Computed values

* O dangling bond (backed by one Si) with added F near the interface of SiO2 on the polar faces of 4H-SiC, 3.3 Å inside the amorphous SiO2 layer from interface 1, which it forms with the Si face ((0001)) of 4H-SiC: r²SCAN (remark: one site in one model; the site was built around H, so may be tight; a lower structure may be missing; the passivant doesn't stay bonded at the defect; the defect moves or rebonds away from this site; its depth differs with its charge; not checked against measurements) binding energy (positive if bound) relative to interstitial F 3.2 Å into the amorphous SiO2 (Fermi level at the VBM of 4H-SiC) 3.09 eV, binding energy (positive if bound) relative to interstitial F 3.2 Å into the amorphous SiO2 (Fermi level at mid-gap of 4H-SiC) 2.38 eV, binding energy (positive if bound) relative to interstitial F 3.2 Å into the amorphous SiO2 (Fermi level at the CBM of 4H-SiC) 1.15 eV